Calculated properties

| Compound | Case | Theory | Remark | E_TS(covered) − E_TS(clean), both relative to the gas phase [eV] |
|---|---|---|---|---|
| loss of one F atom from adsorbed RuF5 to the Ru(0001) surface, leaving RuF4* and F*, at a C2H5 precoverage of 4.9 per nm² | lateral cell area: 1.02 nm² | optB88-vdW//rev-vdW-DF2 | the same calculation in rev-vdW-DF2 missed its lab check on clean surfaces' barriers; the layer has a lower arrangement that the search missed; the search may have missed a lower arrangement of the layer; further bonds break past the saddle | -0.15 |
| reaction Ir(CH2CHCHCH2)(Cp)* → Ir(CH2CHCCH2)(Cp)* + H* on Ir(111) precovered with 1.9 (Cp) per nm² | 1.61 nm² cell | rev-vdW-DF2 | this method missed its lab check on clean surfaces' barriers; the layer has a lower arrangement that the search missed; it binds differently on the clean surface | 0.16 |